{"formula": "bare Ru(0001) slab", "case": "tris(dimethylamino)silane adsorbed on a full inhibitor layer of (dimethylamino)trimethylsilane (bound by SiMe3(NMe2) → SiC5H14N* + ½ H2; 1.9 per nm²), less one molecule per cell,, cell footprint 1.57 nm²", "xc": "rev-vdW-DF2//r²SCAN+rVV10", "remark": "not checked against measurements", "molecular adsorption energy (negative if bound) [eV]": -1.29}
{"formula": "Be–Tc pair (neutral atoms, isolated)", "case": "lowest state found, E(AB) − E(A) − E(B)", "xc": "scalar-relativistic Hartree-Fock", "remark": "not checked against measurements", "interaction energy (0.1 Å apart) [eV]": 11644.2, "interaction energy (0.125 Å apart) [eV]": 8015.2, "interaction energy (0.15 Å apart) [eV]": 5795.0, "interaction energy (0.2 Å apart) [eV]": 3394.8, "interaction energy (0.25 Å apart) [eV]": 2208.9, "interaction energy (0.3 Å apart) [eV]": 1499.1}
{"formula": "gas-phase reaction e + InCl₂(NSi₂H₆) → NSi₂H₆⁺ + InCl₂⁻ + e (ion-pair formation, rearranged cation)", "xc": "ωB97M-V//ωB97X-D3(BJ)", "remark": "not checked against measurements", "thermochemical threshold energy at 0 K [eV]": 5.65}
{"formula": "RhSi", "sg": "P2₁3", "case": "freestanding nanowire (growth direction [100], diameter 0.59 nm), 10-atom Rh₅Si₅ repeat unit, axial transport at 300 K", "xc": "r2SCAN", "remark": "not checked against measurements; partly reconstructed from the ideal cut", "ballistic conductance (Fermi level shifted by -0.2 eV) [G₀]": 1.35, "ballistic conductance (Fermi level shifted by -0.1 eV) [G₀]": 1.01, "ballistic conductance (Fermi level shifted by +0.1 eV) [G₀]": 1.00, "ballistic conductance (Fermi level shifted by +0.2 eV) [G₀]": 1.01}
{"formula": "gaseous ZnCl2⁺", "case": "doublet, cation of: zinc dichloride", "xc": "ωB97X-D3(BJ)", "Hirshfeld charge on the Zn atom [e]": 0.73, "least positive Hirshfeld charge on one Cl atom [e]": -0.11, "most positive Hirshfeld charge on one Cl atom [e]": 0.39, "Hirshfeld spin population on the Zn atom": 0.02, "lowest Hirshfeld spin population on one Cl atom": 0.04, "highest Hirshfeld spin population on one Cl atom": 0.94}
{"formula": "Ce-doped polar orthorhombic (Pca2_1) ZrO₂ with Ce on 12.5% of cation sites, the dopants filling adjacent cation planes normal to the polar phase's c axis in turn", "case": "stress-free Zr₂₈Ce₄O₆₄ supercell, uniform polarization switching with interchange of the polar and nonpolar layers", "xc": "LDA", "remark": "not checked against measurements", "switching barrier [meV per formula unit]": 9.1, "energy of the reversed state relative to the start, with the dopants left in place [meV per formula unit]": -0.1, "spontaneous polarization (half the charge switched along c) [μC/cm²]": 48.2}
{"formula": "gas-phase dissociative attachment (e + C₂H₃Cl → CH₂⁻ + CHCl)", "case": "parent molecule: chloroethylene", "xc": "CCSD(T)//ωB97X-D3(BJ)", "remark": "not checked against measurements; a ground state's spin is unsure; spin-contaminated", "thermochemical threshold energy at 0 K [eV]": 6.40}
{"formula": "polar orthorhombic Hf₀.₅Zr₀.₅O₂ with both Ge substitution (6.25% of cation sites) and uncompensated O-site vacancies (1.56% of O sites)", "case": "stress-free, Hf₁₅Zr₁₅Ge₂O₆₃ SQS supercell, one configuration", "xc": "HSE06 on r²SCAN+rVV10 geometries", "remark": "not checked against measurements", "computed band gap (counting any defect levels) [eV]": 3.77}
{"formula": "4H-SiC", "case": "diffusion of the N(C)-V(C) complex, path: the lowest for long-range travel within one plane, charge -1", "xc": "HSE06", "remark": "not checked against measurements", "migration barrier [eV]": 3.85}
{"formula": "(Ga, Sb) co-doped anatase TiO₂ (2 Ga_Ti + 2 Sb_Ti in 8 f.u.)", "case": "space group P2, fully optimized lattice, most stable atomic arrangement found, axes referred to ideal anatase with a ≤ b", "xc": "r²SCAN+rVV10", "remark": "not checked against measurements; includes local shifts around the defects", "mean polar displacement of Ti along a [Å]": 0.033, "mean polar displacement of Ti along b [Å]": 0.033, "mean polar displacement of Ti along c [Å]": 0.000, "ionic polarization from formal charges [μC/cm²]": 2.3}
{"formula": "the gas-phase dissociation CF3SF5 → SF4CF3 + F", "case": "parent molecule: trifluoromethylsulfur pentafluoride", "xc": "r²SCAN-D4//ωB97X-D3(BJ)", "remark": "not checked against measurements", "bond dissociation energy at 0 K [eV]": 4.18}
{"formula": "Ta substituting for Si at the Σ11 (113)[1-10] symmetric tilt grain boundary in fluorite CoSi2", "case": "2.13 solute atoms per nm²", "xc": "r2SCAN", "shortest Ta-Co distance [Å]": 2.37, "shortest Ta-Si distance [Å]": 2.63, "expansion normal to the boundary, relative to the clean one [Å]": 0.08}